Calculations on a complex of carbon on the oxygen site and fluorine on the oxygen site (C$_\text{O}$–F$_\text{O}$) in monoclinic ZrO$_{2}$ (charge 0, spin 1/2, on the O site with 4 Zr at a mean 2.21 Å and the O site with 3 Zr at a mean 2.09 Å, about C1 symmetry, nucleus: Zr with 5 O at 2.03 to 2.30 Å, 1 C at 2.20 Å and 1 F at 2.35 Å, 2.2 Å from the atom with the most spin) with DD-PBE0 on HSE06 geometries (remark: this charge is never the stable one; the isotropic part lacks core polarization) yield a ⁹¹Zr dipolar hyperfine term T (A∥ = a$_{iso}$ + 2T) of -6.00 MHz.